First-principles data

According to r2SCAN+rVV10, the band of the O-H stretch of hydrogen-bonded OH bonded to two Hf (2 modes per cell) at the reacting site before the step O-H* + ZrCl4 → O-ZrCl3* + HCl on OH-covered monoclinic HfO₂(1̄11) (2.3 terminal OH nm⁻², 2.3 bridging OH nm⁻²) (1.3 nm² cell) (remark: not checked against measurements) has a per-cell infrared absorption intensity for light polarized normal to the surface of 75 km/mol.